Computed values

titanium monosilicide (201) (space group Pnma, orthorhombic), outer planes as cut: Ti/Ti/TiSi/Si at depths of 0.0/0.1/0.7/1.3 Å, axes: 6.5 × 3.6 × 5.0 Å / optB88-vdW//rev-vdW-DF2 (remark: not checked against measurements) / work function φ 3.67 eV
single Pd atom on freestanding InSe monolayer with one Se vacancy in the top Se layer, where it lands from above, in a periodic sheet of 63 atoms / r²SCAN+rVV10 / HOMO level, with the atom-side vacuum level as zero -6.07 eV / E_LUMO − E_vac (atom side) -3.96 eV
indium- and yttrium-codoped wurtzite AlN, with 8.33% and 8.33% of cation sites occupied, respectively, stress-free, one quasi-random Al40In4Y4N48 cell / DFT-PBEsol (remark: not checked against measurements) / a 3.204 Å / lattice parameter c 5.097 Å
gas-phase reaction Cu(nacnac)2 → Cu(nacnac) + nacnac, nacnac: N,N'-dimethyl-2,4-pentanediiminato / r²SCAN-D4//PBE0-D3(BJ) (remark: not checked against measurements) / reaction enthalpy for bond cleavage at 298 K 270.9 kJ/mol
scandium trialuminide (space group Pm-3m, cubic), H_i, another low site, H next to 3 Al and 1 Sc, 1.72 Å from the nearest ideal Al site / DFT-r2SCAN (remark: rough, from a coarse k-mesh) / Ω_rel 3.8 Å3
amorphous In-Ga-Zn-O (In:Ga:Zn = 2:1:3), O atom (bonded to 2 In, 1 Ga and 1 Zn; 3.25 Å from the defect) at an O vacancy (charge +2; the missing O was bonded to 2 In, 1 Ga and 1 Zn; nearest metals In at 2.2 Å, Ga at 2.3 Å, In at 2.3 Å, Zn at 2.9 Å and Zn at 3.4 Å) / DFT-r2SCAN (remark: not checked against measurements; a learned potential made the glass; includes a lasting rearrangement of the glass; without the cell's charged background, about 0.2 eV higher per unit of positive charge; with the core hole its sign may differ) / initial-state O 1s binding energy relative to the average for oxygen in the defect-free film -0.02 eV / change in the atom's initial-state O 1s binding energy on introducing the defect 0.01 eV
CH3C(O)2CHC(CH3)O(ads) → CH3C(O)2CHC(CH2)O(ads) + H(ads) on the Ru(10-11) surface / rev-vdW-DF2 (remark: not checked against measurements) / reaction energy with each species adsorbed separately -0.50 eV
amorphous In-Ga-Zn-O (In:Ga:Zn = 5:1:3), Zn atom (bonded to 4 O; 3.90 Å from the defect) at an O vacancy holding one H (charge +1; as H on metal; the missing O was bonded to 3 In and 1 Zn; nearest metals In at 2.0 Å, In at 2.2 Å, Zn at 2.2 Å, In at 2.7 Å and In at 3.5 Å) / HSE06 on r²SCAN geometries (remark: such values missed their lab check; a learned potential made the glass) / ⁶⁷Zn quadrupole coupling constant (C_Q) 21.9 MHz
second intermediate in the aqueous cleavage of the Si-N bond of Si(NHSiH3)2F-NHSiH3 (a cluster model of silicon nitride) by HF with HCl, 3 further explicit waters, etchant at 1 mol/L, its parts already together, associative path; at this point: adduct / ωB97M-V/SMD//B3LYP-D4 / WBI(Si–N_leaving) 0.56 / IAO net charge q(Si) of the central atom 1.86 e / IAO partial charge of the leaving nitrogen atom -0.95 e
clean Mo(110), tetrakis(dimethylamido)hafnium adsorbed on a full inhibitor layer of pyridine (bound by pyridine → C5H4N* + ½ H2; 4.6 per nm²), 1.54 nm² cell / transition-state theory on r²SCAN+rVV10 (remark: not checked against measurements; with estimated vibrations) / log10 of the rate constant for non-dissociative desorption in s⁻¹ at 150 °C 12.1
gas-phase reaction Al(OtBu)3 + H2S → Al(OtBu)2(SH) + tBuOH / transition-state theory on r²SCAN-D4//PBE0-D3(BJ) (remark: not checked against measurements; the saddle lies below the separated products; the reactants first form a complex; the barrier from the reactants' complex may be much higher) / log10 of the rate per molecule in s⁻¹ at a co-reactant partial pressure of 100 Pa and 200 °C 6.1 / log10 of the rate per molecule in s⁻¹ at a co-reactant partial pressure of 100 Pa and 300 °C 5.7 / log10 of the rate per molecule in s⁻¹ at a co-reactant partial pressure of 100 Pa and 400 °C 5.2
dissociation of SiHBr3 into SiBr3 and H in the gas phase / r²SCAN-D4//ωB97X-D3(BJ) (remark: not checked against measurements) / ΔE_diss(0 K) 3.51 eV
aluminum nitride, Vac_N–Ge_Al pair, charge +2, atom: Ge with 3 N at 1.92 to 1.93 Å, part of the defect / DFT-r2SCAN / ground-state partial charge on germanium from Bader analysis 0.94 e
second transition state in the aqueous cleavage of the Si-O bond of Si(OH)3-OAs(OH)2 (a cluster model of arsenic-doped oxide) by HF2⁻, 3 further explicit waters, etchant at 1 mol/L, associative path; at this point: H transfer / ωB97M-V/SMD//B3LYP-D4 / WBI(Si–O_leaving) 0.45 / IAO net charge q(Si) of the central atom 1.90 e / IAO partial charge of the leaving oxygen atom -0.85 e
gas-phase reaction MoOCl4 + HOSiH2OSiH2OH → MoO(OSiH2OSiH2OH)Cl3 + HCl, second reactant: a molecular model of a pair of neighbouring silanols; surface modeled: silica / CCSD(T)//ωB97X-D3(BJ) (remark: not checked against measurements; the new group bends back onto the metal, which a surface may not allow) / enthalpy of reaction at 298 K -62.8 kJ/mol
wet-etch step in which aqueous OH⁻ breaks the Si-O bond of SiF2-O in a SiF2O(SiH2O)2 ring model of strained SiO2, 3 further explicit waters, etchant at 1 mol/L, associative path / PBE0-D3(BJ)/SMD//B3LYP-D4 (remark: this method missed its lab check) / complexation free energy at 25 °C (reactant complex minus separated reactants) 32.6 kJ/mol / relative Gibbs energy of TS1 (Si-O bond forming and H transfer, 25 °C, separated reactants taken as zero) 32.7 kJ/mol / free energy of the adduct intermediate relative to the isolated reactants at 25 °C -49.1 kJ/mol / Gibbs energy of the Si–O cleavage transition state (TS2) at 25 °C measured from the reactants at infinite separation -14.7 kJ/mol / relative free energy of the product complex (PC) at 25 °C, with the sum of the isolated reactants set to zero -64.4 kJ/mol
bilayer of H-MoSTe (S-Mo-Te from the bottom) on MoSe2 in AbA AbA stacking, sites lettered from the bottom, anions in capitals, strained to a common lattice / HSE06-D3(BJ) on r²SCAN+rVV10 geometries (remark: not checked against measurements) / electrostatic potential offset between vacuum plateaus (top minus bottom) 1552.2 mV
tetragonal (P42/nmc) ZrO2 with Ga on 12.5% of the cation sites and F on 6.25% of the anion sites, stress-free, one quasi-random Zr28Ga4O60F4 cell / HSE06 on r²SCAN+rVV10 geometries (remark: not checked against measurements) / highest occupied level relative to that of the polar Pca2_1 phase, aligned at the anions -0.09 eV / conduction band edge relative to that of the polar Pca21 phase, with levels aligned at the anions 0.07 eV
amorphous In-Ga-Zn oxide (In:Ga:Zn = 3:1:2), O atom (bonded to 1 In, 1 Ga and 2 Zn; 3.29 Å from the defect) at an O vacancy holding one H (charge -1; as H on metal; the missing O was bonded to 2 In and 2 Zn; nearest metals In at 1.3 Å, In at 1.7 Å, In at 2.8 Å, Zn at 3.8 Å and Ga at 3.8 Å) / DFT-r2SCAN (remark: such values missed their lab check; a learned potential made the glass; metals trap two of the electrons, and in HSE06 such forms are almost never as stable as charge +1) / C_Q(¹⁷O) 2.76 MHz / asymmetry ηQ of the quadrupole coupling tensor 0.76
surface step SiO(ads) → O(ads) + Si(ads) on Mo3Si(110) with Si termination / r²SCAN+rVV10//rev-vdW-DF2 (remark: the same calculation in rev-vdW-DF2 missed its lab check) / activation barrier relative to the adsorbed reactant 0.84 eV / energy of the activated complex relative to the reactant in the gas phase -2.27 eV
amorphous SiO2 surface carrying 4.1 × 10¹⁴ OH/cm², band of the torsion of OH bonded to Si (the higher in wavenumber of 2 such; one mode per cell) at the reacting site after the step O-H* + HfCl4 → O-HfCl3* + HCl, 1.5 nm² cell / rev-vdW-DF2 (remark: not checked against measurements; one small patch, and a learned potential made the glass; the product may have lower forms; less sure, as it couples to atoms that were held) / IR intensity per cell from the dynamic dipole normal to the surface 27 km/mol
adsorbed HBr on the Si termination of C49-TiSi2(021) (indexed with a < c < b) / optB88-vdW//rev-vdW-DF2 (remark: the same calculation in rev-vdW-DF2 missed its lab check on binding energies; some starts fell apart, so it may be short-lived) / G_ads (harmonic), 10 Pa, 200 °C 0.72 eV / G_ads (harmonic), 10 Pa, 300 °C 0.92 eV / G_ads (harmonic), 10 Pa, 400 °C 1.13 eV
benzotriazole adsorbed on β-Si3N4(0001) with 6.0 F and 6.0 NH per nm², coverage 0.67 per nm², intact / rev-vdW-DF2//r²SCAN+rVV10 (remark: not checked against measurements) / binding energy to the surface (negative if bound) -0.62 eV
single Cu adatom on the W(110) surface alloy with 25 at.% Ta in the outermost layer / r²SCAN+rVV10 (remark: the added element's arrangement is assumed) / closest W separation at the energetically most favourable adsorption site 2.52 Å / adsorption height at the most stable site, measured from the clean surface's topmost atom 1.80 Å / Bader charge at the lowest-energy site -0.27 e / adatom local spin magnetic moment, magnitude, by Hirshfeld analysis at the energetically most favourable site 0.00 μB